Calculated properties

tetragonal ZrScP₂ (I4₁/amd, tetragonal) / PBEsol / density of states within about 0.2 eV of the Fermi level: 0.339 states/eV per atom / shear modulus (Hill average): 78.43 GPa / Young's modulus (Hill average): 195.0 GPa / elastic constant C11: 314.1 GPa / elastic constant C12: 34.38 GPa / elastic constant C13: 35.52 GPa
orthorhombic AlRh₅CoMo (Pmmm, orthorhombic) / r2SCAN / density of states within about 0.2 eV of the Fermi level: 0.636 states/eV per atom
TiRu2Sb (P4/mmm) / PBEsol / density of states within about 0.2 eV of the Fermi level: 0.598 states/eV per atom / mean Fermi velocity: 3.333 10⁵ m/s / shear modulus (Hill average): 86.86 GPa / Young's modulus (Hill average): 230.3 GPa / elastic constant C11: 315.4 GPa / elastic constant C12: 171.4 GPa
Ca2FeAgO6 (R-3) / PBEsol+SOC / density of states within about 0.2 eV of the Fermi level: 0.417 states/eV per atom / largest spin moment on one atom: 2.364 μB / largest orbital moment on one atom, in size: 0.008 μB
monoclinic MoTa₄Ti (C2/m, monoclinic), under uniaxial strain of +0.75% in the [100] direction / PBEsol / density of states within about 0.2 eV of the Fermi level: 1.316 states/eV per atom / energy relative to the unstrained cell: 0.545 meV/atom / uniaxial stress, positive in tension: 1.282 GPa
tetragonal OsYGe₃ (I4mm, tetragonal) / rev-vdW-DF2 / density of states within about 0.2 eV of the Fermi level: 0.351 states/eV per atom / shear modulus (Hill average): 37.77 GPa / Young's modulus (Hill average): 100.9 GPa / elastic constant C11: 169.5 GPa / elastic constant C12: 57.10 GPa / elastic constant C13: 78.18 GPa
monoclinic SnTiS₃Se (Pm, monoclinic) / LDA / density of states within about 0.2 eV of the Fermi level: 0.296 states/eV per atom
AlB2-type zirconium diboride, under +4.5% shear between [11-20] and [1-100] / r2SCAN / density of states within about 0.2 eV of the Fermi level: 0.097 states/eV per atom / energy relative to the unstrained cell: 17.23 meV/atom / shear stress: 11.85 GPa